* step from cyclo[CCHCHCHCH]* and O* (initial state) to cyclo[CCCHCHCH]* and OH* (final state) on the Mo(111) facet: harmonic transition-state theory on RPBE//rev-vdW-DF2 log₁₀(k1/s⁻¹), forward step, per site with θ = 1 for each adsorbed reactant, T = 200 °C 3.5, log₁₀(k1/s⁻¹), forward step, per site with θ = 1 for each adsorbed reactant, T = 300 °C 5.2, log₁₀(k1/s⁻¹), forward step, per site with θ = 1 for each adsorbed reactant, T = 400 °C 6.3, log10 kb (s⁻¹ per site, unit coverages) at 300 °C 3.4
* BNB(ads) → BN(ads) + B(ads) on the Ir(111) surface: harmonic transition-state theory on rev-vdW-DF2 (remark: this method missed its lab check on barriers) log10(kf/s⁻¹) at 200 °C -4.3, log10(kf/s⁻¹) at 300 °C -1.3, log10(kf/s⁻¹) at 400 °C 0.9, log10 kb (s⁻¹ per site, unit coverages) at 300 °C 6.9
* CNH(a) → NH(a) + C(a), Mo5Si3(110), Si termination: harmonic transition-state theory on optB88-vdW//rev-vdW-DF2 (remark: the same calculation in rev-vdW-DF2 missed its lab check on barriers) log10(kf/s⁻¹) at 200 °C -2.2, log10(kf/s⁻¹) at 300 °C 0.4, log10(kf/s⁻¹) at 400 °C 2.2, log10 kb (s⁻¹ per site, unit coverages) at 300 °C -4.0
* the reaction CHC(CF3)O* + O* → CC(CF3)O* + OH* on Rh(211): harmonic transition-state theory on rev-vdW-DF2 (remark: this method missed its lab check on barriers) log₁₀(k1/s⁻¹), forward step, per site with θ = 1 for each adsorbed reactant, T = 200 °C 6.0, log₁₀(k1/s⁻¹), forward step, per site with θ = 1 for each adsorbed reactant, T = 300 °C 7.2, log₁₀(k1/s⁻¹), forward step, per site with θ = 1 for each adsorbed reactant, T = 400 °C 8.1, log10 kb (s⁻¹ per site, unit coverages) at 300 °C 0.6
* SiH2Br_ads → SiH2_ads + Br_ads on silicon-terminated TiSi2(111) with the C54 structure: harmonic transition-state theory on optB88-vdW//rev-vdW-DF2 (remark: the same calculation in rev-vdW-DF2 missed its lab check on barriers) log10(kf/s⁻¹) at 200 °C 11.5, log10(kf/s⁻¹) at 300 °C 11.7, log10(kf/s⁻¹) at 400 °C 11.8, log10 kb (s⁻¹ per site, unit coverages) at 300 °C 10.9
* the reaction CFCO* → CCO* + F* on Cu(111): harmonic transition-state theory on rev-vdW-DF2 (remark: this method missed its lab check on barriers) log10(kf/s⁻¹) at 200 °C 9.9, log10(kf/s⁻¹) at 300 °C 10.5, log10(kf/s⁻¹) at 400 °C 11.0, log10 kb (s⁻¹ per site, unit coverages) at 300 °C -2.5
* conversion of adsorbed CH2C(O)CHC(CH)O and adsorbed oxygen into adsorbed CH2C(O)CHC(C)O and adsorbed OH on Ru(0001): harmonic transition-state theory on r²SCAN+rVV10//rev-vdW-DF2 (remark: the same calculation in rev-vdW-DF2 missed its lab check on barriers) log₁₀(k1/s⁻¹), forward step, per site with θ = 1 for each adsorbed reactant, T = 200 °C -2.5, log₁₀(k1/s⁻¹), forward step, per site with θ = 1 for each adsorbed reactant, T = 300 °C 0.3, log₁₀(k1/s⁻¹), forward step, per site with θ = 1 for each adsorbed reactant, T = 400 °C 2.3, log10 kb (s⁻¹ per site, unit coverages) at 300 °C 4.4
* elementary step CH3CCC(CH3)O* + * → CH3CCCCH3* + O* on RuAl(100) with Al termination: harmonic transition-state theory on r²SCAN+rVV10//rev-vdW-DF2 (remark: the same calculation in rev-vdW-DF2 missed its lab check on barriers) log10(kf/s⁻¹) at 200 °C 2.7, log10(kf/s⁻¹) at 300 °C 4.3, log10(kf/s⁻¹) at 400 °C 5.5, log10 kb (s⁻¹ per site, unit coverages) at 300 °C 2.7, log10 of the reaction probability per incident gas molecule at 300 °C 0.0
* cyclo[C(CHCH3)CHCHCHCH]* → cyclo[C(CHCH2)CHCHCHCH]* + H* on Si-terminated IrSi(011) (b < a < c): harmonic transition-state theory on RPBE//rev-vdW-DF2 log10(kf/s⁻¹) at 200 °C 1.5, log10(kf/s⁻¹) at 300 °C 3.5, log10(kf/s⁻¹) at 400 °C 4.9, log10 kb (s⁻¹ per site, unit coverages) at 300 °C 7.3, log10 of the reaction probability per incident gas molecule at 300 °C -9.9